{"compound": "low-cristobalite SiO₂(101) (single-silanol coverage: 4.9 nm⁻²)", "system": "band of the symmetric C-H stretch of CH3 bonded to O (2 modes per cell) at the reacting site after the step O-Hf(OMe)3* + H2S → O-Hf(OMe)2(SH)* + MeOH (earlier: Hf(OMe)4 monomer binds at O-H and loses OMe as MeOH), 1.6 nm² cell", "method": "r²SCAN+rVV10", "remark": "such values missed their lab check in r2SCAN+rVV10; the product may have lower forms", "lowest harmonic frequency in the band [cm^-1]": 2987, "harmonic frequency ω of the band's highest-frequency mode [cm^-1]": 2991}
{"compound": "β-Si₃N₄(0001) covered with NH₂ (6.0 nm⁻²) and NH (6.0 nm⁻²)", "system": "band of the antisymmetric Si-Cl stretch of Cl bonded to Si (mixed with the symmetric Si-N stretch of NH bonded to two Si; 2 modes per cell) at the reacting site after the step N-H* + SiCl4 → N-SiCl3* + HCl, 1.5 nm² cell", "method": "r²SCAN+rVV10", "remark": "such values missed their lab check in r2SCAN+rVV10; the product may have lower forms; less sure, as it couples to atoms that were held", "lowest harmonic frequency in the band [cm^-1]": 566, "harmonic frequency ω of the band's highest-frequency mode [cm^-1]": 572}
{"compound": "H-saturated Si(100)-2×1 (two H per dimer, one on each Si)", "system": "band of the umbrella of CH3 bonded to C (4 modes per cell) at the reacting site after the step Si-H* + Ir(acac)3 → Si-Ir(acac)2* + Hacac, 1.2 nm² cell", "method": "r²SCAN+rVV10", "remark": "the product may have lower forms", "lowest harmonic frequency in the band [cm^-1]": 1371, "harmonic frequency ω of the band's highest-frequency mode [cm^-1]": 1377}
{"compound": "amorphous InGaZnO₄ surface carrying 6.9 × 10¹⁴ OH/cm²", "system": "band of the Ga-O stretch of OH bonded to Ga (mixed with the Sn-O stretch of O bonded to Ga, In and Sn; Ga-O stretch of O bonded to Ga, In and Sn; 2 modes per cell) at the reacting site after the step O-SnMe3* + H2O → O-SnMe2(OH)* + CH4 (earlier: SnMe4 binds at O-H and loses Me as CH4), 1.2 nm² cell", "method": "r²SCAN+rVV10", "remark": "such values missed their lab check in r2SCAN+rVV10; one small patch, and a learned potential made the glass; the product may have lower forms", "lowest harmonic frequency in the band [cm^-1]": 657, "harmonic frequency ω of the band's highest-frequency mode [cm^-1]": 663}